When Sc2AuAl3 [#194] is calculated with BEEF-vdW, the density of states within about 0.4 eV of the Fermi level is 0.786 states/eV per atom.
We ran DFT-r2SCAN on a neutral yttrium monovacancy (VY) in Mg2YSnN [#123] (30 atoms/cell) and found that its density of states within about 0.4 eV of the Fermi level is 0.281 states/eV per atom.